Calculated properties

CH₃ on CH₂CHCH₂/Ir(111) at a precoverage of 2.9 CH₂CHCH₂/nm², 1.03 nm² cell | rev-vdW-DF2 | net Bader charge on the adsorbate: -0.17 e | work function change on adsorption: 0.11 eV | highest harmonic wavenumber of the adsorbate: 3007 cm-1
NH₂NH adsorbed on the (110) face of molybdenum with an existing adlayer of 2.3 acac/nm², 1.75 nm² cell, acac: acetylacetonate | rev-vdW-DF2 (remark: the layer has a lower arrangement that the search missed) | net Bader charge on the adsorbate: -0.48 e | work function change on adsorption: -0.31 eV | highest harmonic wavenumber of the adsorbate: 3333 cm-1
CH₃C(CH)OH on Al/Ru-terminated RuAl(110) | rev-vdW-DF2 | net Bader charge on the adsorbate: -0.91 e | work function change on adsorption (one adsorbate per 1.01 nm²): -0.61 eV | highest harmonic wavenumber of the adsorbate: 3452 cm-1
Si₂Cl₆ on Si-terminated CoSi₂(111) with 5.4 preadsorbed CH₂CHCH₂ per nm², 1.12 nm² cell | rev-vdW-DF2 (remark: the surface itself rearranges) | net Bader charge on the adsorbate: -0.01 e | work function change on adsorption: -0.04 eV | highest harmonic wavenumber of the adsorbate: 590 cm-1
O₂ on the Ru(101̄5) surface at a trimethylenemethane precoverage of 2.2 nm⁻², 1.35 nm² cell, tmm: trimethylenemethane | rev-vdW-DF2 (remark: the layer rearranges into a lower form than its reference; an adsorbed state may be short-lived; it may split as it lands; the search may have missed a lower arrangement of the layer) | net Bader charge on the adsorbate: -0.86 e | work function change on adsorption: 0.30 eV | highest harmonic wavenumber of the adsorbate: 549 cm-1
PtF₆ on the Si-terminated PtSi(011) surface (axes b < a < c) with a precoverage of 5.1 F per nm², 1.58 nm² cell | rev-vdW-DF2 (remark: the surface itself rearranges; an adsorbed state may be short-lived) | net Bader charge on the adsorbate: -1.73 e | work function change on adsorption: 0.99 eV | highest harmonic wavenumber of the adsorbate: 649 cm-1
HBr adsorbed on Ge(100)-(2×1), with one SH and one H on each dimer, and every SH on the same side of the row, coverage 0.78 per nm², intact | r2SCAN+rVV10 | net Bader charge on the adsorbate: -0.09 e | vacuum level shift on adsorption: 0.20 eV